a free-standing HfO2 slab (parent phase: tetragonal P42/nmc, orientation: (001), cation layers: 6) (indexed on a 3.6 × 3.6 × 5.2 Å cell, with 1 × (3 O replaced by 2 N) on each face per 25 Å² cell) was studied in r²SCAN+rVV10 (remark: not checked against measurements; the film left that phase as it relaxed, and what it became depends on the search; the bare film is only metastable), where its energy to replace 3 O of the bare film with 2 N, using NH3 and producing H2O (negative if favored) equals 5.283 eV. a free-standing (001) film of 6 cation layers cut from tetragonal (P42/nmc) Hf0.5Zr0.5O2 (indexed on a 3.6 × 3.6 × 5.2 Å cell, Hf and Zr in alternate planes, with 1 × (O replaced by 2 Cl) on each face per 26 Å² cell) was studied in r²SCAN on r²SCAN+rVV10 geometries (remark: not checked against measurements; the bare film is only metastable; it may have no barrier to the lower form; only metastable), where its oxygen-to-chlorine substitution energy of the bare film per O replaced by 2 Cl (reactant HCl, byproduct H2O, negative if favorable) equals -0.176 eV. Within r²SCAN+rVV10, a polar o-phase (Pca21) ZrO2 (101) film with 8 layers of metal ions and vacuum on both sides (polar axis c, with 1 × (O replaced by NH) on each face per 37 Å² cell) (remark: not checked against measurements; includes the effect of the field from its faces' net charge; the bare film is only metastable; it may have no barrier to the lower form; only metastable) is found to have a substitution energy relative to the clean slab, per O replaced by NH, with NH3 as reactant and H2O as by-product (negative if exothermic) of 0.951 eV. Within one-shot HSE06 on r²SCAN+rVV10 orbitals and geometries, an unsupported monoclinic θ-Al2O3(001) film (C2/m, 6 cation layers) (indexed on a 11.8 × 2.9 × 5.6 Å cell, 2×1 cell, with 1 × (O replaced by 2 Cl) on each face per 34 Å² cell) (remark: not checked against measurements) is found to have an oxygen-to-chlorine substitution energy of the bare film per O replaced by 2 Cl (reactant HCl, byproduct H2O, negative if favorable) of -1.861 eV and a ΔIP vs. bare film (bulk VBM reference, mean of both surfaces) of -1.55 eV.